DFT results

Li2SbAsO4F4 [P-1] by r2SCAN+rVV10 → magnetic moment per atom 0.00 μ_B/atom
Sr2Zn3O5 [Immm] by DFT-r2SCAN → E_f -2.10 eV atom⁻¹
ordered AgAlTe0.5Se1.5 [C2] by r2SCAN+rVV10 → bulk modulus B 57 GPa
RbCdBO3 [P213] by r2SCAN+rVV10 → E_f -2.06 eV atom⁻¹